Calculated properties

Calculations on tetragonal PtPdZnGa (P4mm) with DFT-r2SCAN yield an enthalpy of formation of -0.59 eV/atom.
With r²SCAN+D3(BJ), we obtain for monoclinic HfVS₄ (C2/m) an enthalpy of formation of -1.43 eV/atom.
With SevenNet-0 (machine-learned potential), we obtain for tetragonal Ag₉Pd (P4/m) an enthalpy of formation of -0.02 eV/atom.
Calculations on monoclinic SnMnS₃ (P2₁/m) with DFT-PBEsol yield an enthalpy of formation of -0.46 eV/atom.